Computed values

| Compound | Case | Functional | Remark | Result |
|---|---|---|---|---|
| amorphous Al2O3 with 7.2 OH/nm² | Mo(CO)6 adsorbed on a full inhibitor layer of butyl(dimethylamino)dimethylsilane (bound by SiMe2(nBu)(NMe2) + H* → SiC6H15* + C2H7N; 2.7 per nm²), less one molecule per cell,, 1.11 nm² supercell | transition-state theory on optB88-vdW//r2SCAN+rVV10 | not checked against measurements; one patch of a glass that a learned potential made; the reference layer relaxed to a lower form; the slab has a lower form; with estimated vibrations | Arrhenius E_a for molecular desorption at 250 °C 0.53 eV; base-10 logarithm of the rate constant for desorption of the intact molecule in s⁻¹ at 150 °C 10.1; base-10 logarithm of the rate constant for desorption of the intact molecule in s⁻¹ at 250 °C 11.3; base-10 logarithm of the rate constant for desorption of the intact molecule in s⁻¹ at 350 °C 12.1 |
| Mo(110) (clean surface) | MoO2Cl2 adsorbed on a full inhibitor layer of butylphosphonic acid (bound by BuPO3H2 → PC4H10O3* + ½ H2; 5.9 per nm²), less one molecule per cell,, 1.54 nm² supercell | transition-state theory on optB88-vdW//r2SCAN+rVV10 | not checked against measurements; the adsorbed precursor has a lower state, perhaps behind a barrier; the adsorbed precursor is ionized, so this holds only at about one per cell; the reference layer relaxed to a lower form; with estimated vibrations | Arrhenius E_a for molecular desorption at 400 °C 1.04 eV; base-10 logarithm of the rate constant for desorption of the intact molecule in s⁻¹ at 250 °C 6.4; base-10 logarithm of the rate constant for desorption of the intact molecule in s⁻¹ at 400 °C 8.6; base-10 logarithm of the rate constant for desorption of the intact molecule in s⁻¹ at 550 °C 10.0 |
| amorphous SiO2 with 4.1 OH per nm² | tris(acetylacetonato)ruthenium adsorbed on a full inhibitor layer of bis(dimethylamino)dimethylsilane (bound by SiMe2(NMe2)2 + H* → SiC4H12N* + C2H7N; 2.1 per nm²), less one molecule per cell,, 1.45 nm² cell | transition-state theory on HSE06-D3(BJ)//r2SCAN+rVV10 | not checked against measurements; one patch of a glass that a learned potential made; the reference layer relaxed to a lower form; the slab has a lower form; with estimated vibrations | Arrhenius E_a for molecular desorption at 250 °C 1.22 eV; base-10 logarithm of the rate constant for desorption of the intact molecule in s⁻¹ at 150 °C 4.8; base-10 logarithm of the rate constant for desorption of the intact molecule in s⁻¹ at 250 °C 7.5; base-10 logarithm of the rate constant for desorption of the intact molecule in s⁻¹ at 350 °C 9.4 |
| W(110) (clean surface) | tricarbonyl(trimethylenemethane)ruthenium adsorbed on a full inhibitor layer of butanethiol (bound by BuSH → C4H9* + S* + ½ H2; 2.7 per nm²), less one molecule per cell,, 1.48 nm² supercell | transition-state theory on rev-vdW-DF2//r2SCAN+rVV10 | not checked against measurements; the inhibitors move aside, over an unknown barrier; with estimated vibrations | Arrhenius E_a for molecular desorption at 250 °C 3.70 eV; base-10 logarithm of the rate constant for desorption of the intact molecule in s⁻¹ at 150 °C -23.9; base-10 logarithm of the rate constant for desorption of the intact molecule in s⁻¹ at 250 °C -15.4; base-10 logarithm of the rate constant for desorption of the intact molecule in s⁻¹ at 350 °C -9.7 |